Computed values

PBEsol predicts that tetragonal RbNaAu4P2 (I-4) (remark: without LO-TO splitting) has an ω_max(Γ) of 473 1/cm. r²SCAN+SOC predicts that In4P3Sb (Pmm2) (remark: doubtful: the gap is so narrow that the bands may be inverted) has a directionally averaged hole effective mass (harmonic mean) of 0.079 m_0. r²SCAN gives double perovskite NaLa2TaO6 (under +1.5% shear between [010] and [100]) a minimum optical phonon frequency ω_min at the Γ point (imaginary modes negative) of 62.09 1/cm. PBEsol gives monoclinic In5GaAs2P4 (C2) a me* of 0.03 m_0. PBEsol gives Ti2MoGa (P4/mmm) a ΘD (elastic) of 397.6 K. LDA gives TiSTe (P3m1) a N(E) within ~0.2 eV of EF of 0.520 states/eV per atom. MACE-MPA-0 (machine-learned potential) gives isoferroplatinum (FePt3) (-1.5% axial strain in the [110] direction) (remark: not the ground state) a minimum optical phonon frequency ω_min at the Γ point (imaginary modes negative) of 114.8 1/cm. r²SCAN predicts that tetragonal Al2BP3 (I-4m2) has a calculated smallest valence-to-conduction band gap at the same k-point of 1.353 eV.